Crystal & Symmetry & Case & Theory & Remark & Result \\
\hline
Co2NiSn3 & P6/mmm & (0001) surface & r2SCAN & on the Ni3Sn side of (0001), with the saddle 0.08 eV below the gas & ΔE‡_diss from H$_2$S(g) (r²SCAN) 0.00 eV \\
MnPd$_5$Hg$_2$(001) surface & C2/m & - & r2SCAN & on (001), next to Pd & ΔE‡_diss from H$_2$S(g) (r²SCAN) 0.01 eV; energy barrier for H$_2$S dissociation from the molecularly adsorbed state (r²SCAN) 0.40 eV; r2SCAN TS energy for H$_2$S dissociation relative to the gas-phase molecule and clean surface 0.01 eV; dissociative chemisorption energy of H$_2$S with fragments on neighbouring sites at the r²SCAN level -0.49 eV \\
niggliite (PtSn) & - & (10$\bar{1}$0)-oriented surface & r2SCAN & on (10−10), nearest to Pt and Sn & ΔE‡_diss from H$_2$S(g) (r²SCAN) 0.14 eV; energy barrier for H$_2$S dissociation from the molecularly adsorbed state (r²SCAN) 0.29 eV; r2SCAN TS energy for H$_2$S dissociation relative to the gas-phase molecule and clean surface 0.14 eV; dissociative chemisorption energy of H$_2$S with fragments on neighbouring sites at the r²SCAN level -0.82 eV \\
NiAs-type platinum monobismuthide(11$\bar{2}$0) surface & - & - & r2SCAN & on (11−20), with the saddle 0.03 eV below the gas & ΔE‡_diss from H$_2$S(g) (r²SCAN) 0.00 eV \\